- AlGaZnTe4 (I-4): r2SCAN meta-GGA refractive index for light polarized perpendicular to the c axis 2.848, refractive index for light polarized along the c axis 2.870
- AlInZnTeSe3 (P1): r2SCAN and r2SCAN+rVV10 refractive index n for polarisation along θ = 78° from z, φ = −46° from x 2.575, refractive index n for polarisation along θ = 17° from z, φ = 86° from x 2.608, refractive index n for polarisation along θ = 77° from z, φ = −138° from x 2.659
- afwillite (Ca3Si2O6(OH)2·2H2O): r2SCAN meta-GGA refractive index n for polarisation along θ = 66° from z, φ = 0° from x 1.635, n_b 1.639, refractive index n for polarisation along θ = 24° from z, φ = 180° from x 1.652 [experiment: refractive index 1.62 (afwillite, powder, mean index)]
- As2S5 (Fdd2): r2SCAN meta-GGA refractive index for polarisation parallel to the a-axis 2.250, n_b 2.648, refractive index for light polarized along the c axis 2.026 [experiment: As2S5 (amorphous): refractive index 2.2 (at 633 nm)]
- YLaS2F2 (P4mm): r2SCAN meta-GGA refractive index for light polarized perpendicular to the c axis 2.382, refractive index for light polarized along the c axis 2.119
- Cd2MgS3 (Imm2): r2SCAN meta-GGA refractive index for polarisation parallel to the a-axis 2.194, n_b 2.188, refractive index for light polarized along the c axis 2.185
- Bi2MgSr2 (Cmc21): r2SCAN meta-GGA refractive index for polarisation parallel to the a-axis 3.181, n_b 3.136, refractive index for light polarized along the c axis 3.141
- Pd4Ti3Sb4 (I-42m): r2SCAN meta-GGA refractive index for light polarized perpendicular to the c axis 4.509, refractive index for light polarized along the c axis 4.467
- Zn2NBr (Pna21): r2SCAN meta-GGA refractive index for polarisation parallel to the a-axis 2.166, n_b 2.211, refractive index for light polarized along the c axis 2.225
- MoZnTeO6 (P21212): r2SCAN meta-GGA refractive index for polarisation parallel to the a-axis 2.206, n_b 2.256, refractive index for light polarized along the c axis 1.972
- ordered Na0.25Li0.75NH2 (I-4): r2SCAN meta-GGA refractive index for light polarized perpendicular to the c axis 1.569, refractive index for light polarized along the c axis 1.582
- I-WCu2S4: r2SCAN meta-GGA refractive index for light polarized perpendicular to the c axis 2.652, refractive index for light polarized along the c axis 2.204
- InBa2SbS5 (Cmc21): r2SCAN and r2SCAN+rVV10 refractive index for polarisation parallel to the a-axis 2.734, n_b 2.439, refractive index for light polarized along the c axis 2.438
- AlInSeS2 (Cmc21): r2SCAN meta-GGA refractive index for polarisation parallel to the a-axis 2.488, n_b 2.282, refractive index for light polarized along the c axis 2.496
- CuBaPS4 (I-4): r2SCAN meta-GGA refractive index for light polarized perpendicular to the c axis 2.358, refractive index for light polarized along the c axis 2.165
- NaZn(CO3)(OH) (Pc): r2SCAN meta-GGA refractive index n for polarisation along θ = 81° from z, φ = 0° from x 1.546, n_b 1.618, refractive index for light polarized along the c axis 1.651
- AgC2N3 (P3121): r2SCAN meta-GGA refractive index for light polarized perpendicular to the c axis 1.723, refractive index for light polarized along the c axis 2.364
- GaBi3O6 (Cmc21): r2SCAN meta-GGA refractive index for polarisation parallel to the a-axis 2.411, n_b 2.336, refractive index for light polarized along the c axis 2.364
- BaGeTeO6 (P-6c2): r2SCAN meta-GGA refractive index for light polarized perpendicular to the c axis 1.841, refractive index for light polarized along the c axis 1.731
- ordered In0.25Ga0.75N (P3m1): r2SCAN meta-GGA refractive index for light polarized perpendicular to the c axis 2.458, refractive index for light polarized along the c axis 2.512
- Ba2BiInS5 (Cmc21): r2SCAN and r2SCAN+rVV10 refractive index for polarisation parallel to the a-axis 2.642, n_b 2.448, refractive index for light polarized along the c axis 2.405
- PbB4O7 (Pmn21): r2SCAN meta-GGA refractive index for polarisation parallel to the a-axis 1.919, n_b 1.927, refractive index for light polarized along the c axis 1.922 [experiment: refractive index 1.935 (at 589 nm, higher of two listed indices), refractive index 1.915 (at 589 nm, lower of two listed indices)]
- W2MoSe4S2 (P3m1): r2SCAN and r2SCAN+rVV10 refractive index for light polarized perpendicular to the c axis 3.767, refractive index for light polarized along the c axis 2.316
- Sn2PO4Cl (Ama2): r2SCAN meta-GGA refractive index for polarisation parallel to the a-axis 1.989, n_b 2.090, refractive index for light polarized along the c axis 1.992
- Ba5Sb2O10 (Cmc21): r2SCAN meta-GGA refractive index for polarisation parallel to the a-axis 1.904, n_b 1.920, refractive index for light polarized along the c axis 1.989
- BeCdTe2 (Cm): r2SCAN meta-GGA n_b 2.682, refractive index n for polarisation along θ = 84° from z, φ = 0° from x 2.684, refractive index n for polarisation along θ = 6° from z, φ = 180° from x 2.766
- CaSO4 (P6422): r2SCAN meta-GGA refractive index for light polarized perpendicular to the c axis 1.507, refractive index for light polarized along the c axis 1.574 [experiment: refractive index 1.501 (γ (soluble anhydrite), at 589 nm, in the basal plane), refractive index 1.548 (γ (soluble anhydrite), hexagonal, at 589 nm, along c, may retain under 0.05 H2O)]
- ordered Sr0.5Ca0.5GeN2 (I-4): r2SCAN meta-GGA refractive index for light polarized perpendicular to the c axis 2.321, refractive index for light polarized along the c axis 2.229
- ZrGa5Y3O14 (P321): r2SCAN meta-GGA refractive index for light polarized perpendicular to the c axis 1.930, refractive index for light polarized along the c axis 1.990
- AsOF (Cc): r2SCAN meta-GGA n_b 1.657, refractive index for polarisation parallel to the a-axis 1.662, n (E ∥ z) 1.840
- ThRb2F6 (P-62m): r2SCAN meta-GGA refractive index for light polarized perpendicular to the c axis 1.503, refractive index for light polarized along the c axis 1.533
- LaWN3 (R3c): r2SCAN meta-GGA refractive index for light polarized perpendicular to the c axis 3.521, refractive index for light polarized along the c axis 3.108